Calculated properties

compound & symmetry & case & theory & remark & result & experimental value \\
\hline
orthorhombic ScHf2Al3 & Imma & - & r2SCAN & - & V/N 18.8 Å³ per atom & - \\
orthorhombic Nb3Ru (001) surface & Cmcm & 6.8 Å film & r2SCAN & - & surface energy γ 2.57 J m-2 & - \\
cubic SiN2 & Pa-3 & - & r2SCAN & - & V/N 7.3 Å³ per atom & - \\
rhombohedral ordered Ca3Mo0.5W0.5O6 & R-3 & - & r2SCAN & - & ΔH_mix relative to Ca3MoO6 (R-3) and Ca3WO6 (R-3) 1.041 meV/atom & - \\
orthorhombic Ca2Pt3CuAl4 & C222 & Ni_Al (site 1 of 3), 1 in 12 & PBEsol & - & ΔE_sub 1.38 eV & - \\
orthorhombic MgZn2S3 (010) surface & Imm2 & 11.6 Å film & HSE06 & - & theoretical Eg (direct) 3.796 eV & - \\
tetragonal Y2SbTe & P4/mmm & As_Sb, 1 in 8 & r2SCAN & doubtful & N(E) within ~0.4 eV of EF 0.353 states/eV per atom & - \\
monoclinic Ge5Si (001) surface & C2/m & 10.2 Å film, hydrogen-capped & LDA & doubtful: it includes the strain energy of another functional's geometry & surface formation energy with respect to the bulk and H2 molecules 0.420 J m-2 & - \\
monoclinic Cu2Pd8Pt & C2/m & - & r2SCAN & - & volumetric mass density 12.28 g cm⁻³; average nearest-neighbor distance 2.668 Å; unit cell dimension a 13.88 Å; lattice parameter b 3.886 Å; lattice constant c 6.112 Å; conventional-cell β 105.6 degrees & - \\
orthorhombic ordered Cd0.4Hg0.2Mg0.4S0.8Se0.2 & Imm2 & - & r2SCAN+D3(BJ) & - & N(E) within ~0.4 eV of EF 0.123 states/eV per atom & - \\
Sr3CaAl8 & R3m & - & r2SCAN+SOC & - & N(E) within ~0.4 eV of EF 0.500 states/eV per atom & - \\
orthorhombic Ce3UB3C5 & Pmm2 & - & HSE06 & doubtful: it includes the strain energy of another functional's geometry & formation energy from the elements -0.45 eV/atom & - \\
orthorhombic Mg2SiO4 (010) surface & Fddd & 4.7 Å film & HSE06 & - & theoretical band gap 5.23 eV & bulk Mg2SiO4 (forsterite, olivine, Pnma): band gap = 8.8 eV (approximate) \\
TiO & P-62m & Ce substituting for Ti (6-fold site), 16.7% Ce & WC & doubtful: the average over energy may be far from the value at the Fermi level itself, and can even change the other way & N(E) within ~0.4 eV of EF 0.820 states/eV per atom & - \\
tetragonal BaPt2Al2 (100) surface & P4/nmm & 6.6 Å film & r2SCAN & - & WF 3.36 eV & - \\
rhombohedral Cu3VSe3S & R3m & - & r2SCAN & - & hole effective mass (harmonic mean over directions) 0.599 mₑ; ΔH_mix relative to Cu3VSe4 (P-43m) and Cu3VS4 (P-43m) -1.62 meV/atom & - \\
monoclinic ordered GaP0.625Sb0.375 & Pm & Ga_P^{×} (site 4 of 5), 32-atom cell & PBEsol & - & theoretical gap between the highest occupied and lowest unoccupied levels 0.000 eV & - \\
Y2AgGe2 & P4/mbm & Si substituting for Ge, 1 in 12 & HSE06 & - & N(E) within ~0.4 eV of EF 0.348 states/eV per atom & - \\
trigonal NbW3Mo2C3 & P3m1 & niobium-site vanadium, 1 in 4 & r2SCAN & - & N(E) within ~0.4 eV of EF 0.430 states/eV per atom & - \\
cubic Cs2LuAgCl6 & Fm-3m & Ag_Cs^{×}, 40-atom cell, from the pure elements & r2SCAN+D3(BJ) & - & formation energy 4.66 eV & - \\
triclinic Mg13Ag2 & P-1 & Au_Ag, 1 in 6 & mBEEF & - & N(E) within ~0.4 eV of EF 0.333 states/eV per atom & - \\
hexagonal BaY3Ru (10-10) surface & P6_3/mmc & 6.7 Å film & PBEsol & - & N(E) within ~0.2 eV of EF 1.438 states/eV per atom & - \\
Ag5Al3 & C2/m & (100) surface, 4.6 Å film & r2SCAN & - & N(E) within ~0.2 eV of EF 0.363 states/eV per atom & - \\
ScInN2 & Pmma & - & PBEsol & - & V/N 11.9 Å³ per atom & - \\
Mg2Sn2GeO8 & C2/m & neutral O vacancy (next to 1 Ge), 26-atom cell, from the pure elements & rev-vdW-DF2 & doubtful: it includes the strain energy of another functional's geometry & formation energy 4.68 eV & - \\
La4N2O & R-3m & (11-20) surface, 7.2 Å film & HSE06 & - & theoretical band gap 0.00 eV & - \\
Ti6TaMoCu4 & I4/mmm & - & PET-OMat-S (machine-learned potential) & doubtful: the cell and its end members may not have kept one structure & ΔH_mix relative to Ti3MoCu2 (P4/mmm) and Ti3TaCu2 (P4/mmm) 24.75 meV/atom & - \\
monoclinic Y3Ir2Ga9 & C2/m & In_Ga (8-fold site), 1 in 18 & HSE12 & - & N(E) within ~0.4 eV of EF 0.211 states/eV per atom & - \\
hexagonal TiCu2Al & P6_3/mmc & - & PET-OMAD-S (machine-learned potential) & - & bulk modulus 131 GPa & - \\
tetragonal V3Pd2 & I4/mmm & O_i^{×}, 25-atom cell & LDA & - & N(E) within ~0.4 eV of EF 0.860 states/eV per atom & - \\
monoclinic ordered BaHf0.5Zr0.5Sn2O7 & C2 & - & WC & - & electron effective mass 0.41 mₑ & - \\
monoclinic ordered Mg0.5Cd0.5Te & Cm & - & r2SCAN & - & theoretical band gap 2.03 eV & - \\